Calculated properties

[DFT-PBEsol] Ge3C in R3m: N(E) within ~0.2 eV of EF = 0.153 states/eV per atom, mean carrier speed at the Fermi energy = 4.446 10⁵ m/s
[DFT (LDA)] VSnSe4 in C2/m: N(E) within ~0.2 eV of EF = 0.601 states/eV per atom, spin polarisation in the vicinity of the Fermi level = 31.93 %, largest local spin magnetic moment μ_spin = 0.903 Bohr magnetons
[DFT (LDA)] (110)-oriented Fe2CoNi surface in Pmmm, 8.1 Å thick: N(E) within ~0.2 eV of EF = 1.161 states/eV per atom, spin polarisation in the vicinity of the Fermi level = -49.05 %, largest local spin magnetic moment μ_spin = 2.712 Bohr magnetons
[DFT-PBEsol] Ta4VC5 in Immm: N(E) within ~0.2 eV of EF = 0.396 states/eV per atom
[DFT-r2SCAN] (100)-oriented LaIrSi3 surface in I4mm, 8.6 Å thick: N(E) within ~0.2 eV of EF = 0.450 states/eV per atom
[AM05] (11-20)-oriented InCu2Sb surface in P-6m2, 6.3 Å thick: N(E) within ~0.2 eV of EF = 0.575 states/eV per atom
[DFT-PBE] (111)-oriented L12 Ni3Pd surface, 6.3 Å thick: N(E) within ~0.2 eV of EF = 1.973 states/eV per atom, spin polarisation in the vicinity of the Fermi level = -78.07 %, largest local spin magnetic moment μ_spin = 0.843 Bohr magnetons
[DFT-PBEsol] Au (gold), film, in (111) orientation,, approximately 12 Å thick, with Ag on the outermost Au sites: N(E) within ~0.2 eV of EF = 0.291 states/eV per atom
[DFT-PBEsol] (110)-oriented CsCl-type AgSc surface, 7.2 Å thick: N(E) within ~0.2 eV of EF = 1.187 states/eV per atom
[DFT-PBEsol] (110)-oriented TiNbSi4 surface in F222, 6.2 Å thick: N(E) within ~0.2 eV of EF = 0.630 states/eV per atom
[DFT-PBEsol] (010)-oriented ordered Zr0.5Ti0.5Si0.5Ge0.5 surface in P21/m, 5.6 Å thick (remark: doubtful): N(E) within ~0.2 eV of EF = 0.418 states/eV per atom
[r2SCAN+SOC] (111)-oriented TiGa3 surface in Pm-3m, 9.1 Å thick: N(E) within ~0.2 eV of EF = 0.320 states/eV per atom
[DFT-PBEsol] (100)-oriented TaGa3 surface in I4/mmm, 7.6 Å thick: N(E) within ~0.2 eV of EF = 0.477 states/eV per atom
[DFT-PBEsol] (010)-oriented NbWGeSi3 surface in Amm2, 6.9 Å thick: N(E) within ~0.2 eV of EF = 0.734 states/eV per atom
[DFT-PBE] (010)-oriented HfNbO4 surface in Pmmn, 5.4 Å thick: N(E) within ~0.2 eV of EF = 0.339 states/eV per atom
[DFT-PBE] (100)-oriented HfWTe8 surface in P422, 6.5 Å thick: N(E) within ~0.2 eV of EF = 0.736 states/eV per atom
[revPBE] Al (aluminum), film, in (111) orientation,, with a thickness of about 9 Å: N(E) within ~0.2 eV of EF = 0.452 states/eV per atom
[rev-vdW-DF2] GeTe3S in Cm: N(E) within ~0.2 eV of EF = 0.285 states/eV per atom
[DFT-PBE] (110)-oriented ordered Hf0.5Zr0.5C surface in P4/mmm, 4.7 Å thick (remark: doubtful): N(E) within ~0.2 eV of EF = 0.078 states/eV per atom
[DFT-PBEsol] AuCuAl4 in I422: N(E) within ~0.2 eV of EF = 0.339 states/eV per atom
[BLYP] (10-11)-oriented alpha-bismuth surface, 18.9 Å thick: N(E) within ~0.2 eV of EF = 0.263 states/eV per atom
[optB88-vdW] 2H-niobium disulfide, freestanding sheet, number of layers: 2: N(E) within ~0.2 eV of EF = 0.913 states/eV per atom
[revPBE] (100)-oriented PdAg3 surface in I4/mmm, 6.2 Å thick: N(E) within ~0.2 eV of EF = 0.299 states/eV per atom
[PBEsol+D3(BJ)] (010)-oriented SnSi2CGe2 surface in Imm2, 7.8 Å thick (remark: doubtful: the k-mesh, or the interpolation on it, may be too coarse): N(E) within ~0.2 eV of EF = 0.320 states/eV per atom
[PW91] LaRu2P2 in I4/mmm: N(E) within ~0.2 eV of EF = 0.498 states/eV per atom
[DFT-PBEsol] MnFe2Ni3 in P2/m: N(E) within ~0.2 eV of EF = 1.008 states/eV per atom, spin polarisation in the vicinity of the Fermi level = 20.65 %, largest local spin magnetic moment μ_spin = 2.458 Bohr magnetons
[DFT-r2SCAN] (001)-oriented ordered PdSi0.5Ge0.5 surface in P21, 21.4 Å thick: N(E) within ~0.2 eV of EF = 0.341 states/eV per atom
[DFT-PBE] HfRu, film, in (110) orientation,, approximately 9 Å thick, with Ti on the outermost Hf sites: N(E) within ~0.2 eV of EF = 0.759 states/eV per atom
[DFT-r2SCAN] (001)-oriented TiAu2 surface in I4/mmm, 16.9 Å thick: N(E) within ~0.2 eV of EF = 0.676 states/eV per atom, spin polarisation in the vicinity of the Fermi level = 28.33 %, largest local spin magnetic moment μ_spin = 0.635 Bohr magnetons
[DFT (LDA)] (110)-oriented FeCoB surface in Fmmm, 5.3 Å thick: N(E) within ~0.2 eV of EF = 0.961 states/eV per atom, spin polarisation in the vicinity of the Fermi level = -42.40 %, largest local spin magnetic moment μ_spin = 2.797 Bohr magnetons
[WC] (100)-oriented B19 TiPt surface, 6.9 Å thick: N(E) within ~0.2 eV of EF = 1.219 states/eV per atom
[DFT-PBEsol] NdB6 (neodymium hexaboride) in Pm-3m, (110) face, 8.7 Å thick: N(E) within ~0.2 eV of EF = 0.927 states/eV per atom, spin polarisation in the vicinity of the Fermi level = 70.08 %, largest local spin magnetic moment μ_spin = 3.282 Bohr magnetons